Computed values

TlScTe2 (R-3m) by revPBE (remark: doubtful: the gap is so narrow that the bands may be crossed or inverted) → computed smallest direct gap 0.531 eV
CsBr (P63/mmc) by r2SCAN → Hill-averaged shear modulus GH 2.19 GPa, modulus of elasticity (Hill average) 6.06 GPa, energy per atom referenced to the CsCl-type structure 64.15 meV per atom, VRH Poisson's ratio 0.387 [lab value: CsBr (CsCl type, Pm-3m): shear modulus = 8.9 GPa (single crystal, 286 K, Hill average of single-crystal constants, ultrasonic pulse); CsBr (Pm-3m): Young's modulus = 22.3 GPa (polycrystal, 300 K, Hill average computed from single-crystal elastic constants); CsBr (cubic, Pm-3m): Poisson's ratio = 0.26 (293 K, polycrystal average from single-crystal data)]
BiGa2N3 (P3m1) by HSE03 → computed band gap 0.19 eV
MnFe2Co2Ni7 (Pmmm), under biaxial strain of -1% in the (001) plane by MEAM (force field) → average volume per atom 11.1 Å^3/atom
ordered Mg0.25Zn0.75O (C2/m) by SevenNet-l3i5 (machine-learned potential) → E_f -1.65 eV atom⁻¹
WS2, isolated sheet by PBE+D3(BJ) → electron affinity 3.76 eV
Y2Cl3 (C2/m), under biaxial strain of +3.6% in the (001) plane by AM05 → effective mass of electrons 2.41 m₀
ordered NiGe0.25Si0.75 (Pm), uniaxially strained by +0.75% along [001] by MACE-MPA-0 (machine-learned potential) → average volume per atom 12.5 Å^3/atom
TiNi2In (Fm-3m), +0.75% biaxial strain in the (001) plane by PBEsol → average volume per atom 13.8 Å^3/atom
GeSb2S4 (R3m) by LDA (remark: doubtful: it includes the strain energy of another functional's geometry) → E_f -0.30 eV atom⁻¹
ordered Ba0.5Sr0.5NbO3 (Fm-3m) by PBE → VRH Poisson's ratio 0.286, speed of sound (longitudinal, polycrystalline) 6.826 km/s, aggregate shear-wave velocity VS 3.734 km/s, Debye temperature ΘD from the average sound velocity 518.2 K
ordered MnS0.5Se0.5 (P3m1), under biaxial strain of +1.6% in the (10-10) plane by PBE (remark: not the ground state; doubtful) → density of states within about 0.2 eV of the Fermi energy 0.308 states/eV per atom, spin polarisation in the vicinity of the Fermi level -36.31 %
CdSe (Fm-3m) by PBE+D3 → bulk modulus B 70 GPa [lab value: bulk modulus = 74 GPa (6-coordinate, high-pressure phase)]
GeSn2N4 (P21/m), strained +5.4% in shear between [100] and [010] by PBEsol → avg. NN distance rNN 1.924 angstrom, distance from nitrogen to the closest atom in its first coordination shell 1.837 angstrom, longest center-to-vertex distance in the N coordination polyhedron 2.063 angstrom
TiO2-B by HSE03 → computed smallest direct gap 4.340 eV [lab value: TiO2 (anatase, I41/amd): smallest direct gap = 3.5 eV]
Sn2TiTaO6 (P4/mmm) by AM05 → density of states within about 0.2 eV of the Fermi energy 0.319 states/eV per atom